formula	symmetry	system	functional	ionization potential [eV]
Ba3S4I2	C2/c	(001) surface, ending in half a plane of S over I, S, 3 Ba, S, I and 2 S, from the bulk band edges	r2SCAN+rVV10	5.93